DFT results

Sr$_{2}$CaLa$_{2}$Zr$_{3}$O$_{12}$ in P1 by r2SCAN => lattice thermal conductivity along a at 300 K by the Boltzmann equation in r2SCAN 1.65 W/(m K), lattice thermal conductivity along b at 300 K by the Boltzmann equation in r2SCAN 1.69 W/(m K), lattice thermal conductivity along c at 300 K by the Boltzmann equation in r2SCAN 1.74 W/(m K), free path beyond which half of the heat is carried at 300 K by the Boltzmann equation in r2SCAN 19.1 nm, mean lattice thermal conductivity with one isotope of each element at 300 K by the Boltzmann equation in r2SCAN 1.69 W/(m K), share of the heat-carrying phonons' scattering that is by four-phonon collisions at 300 K by the Boltzmann equation in r2SCAN 23.0 %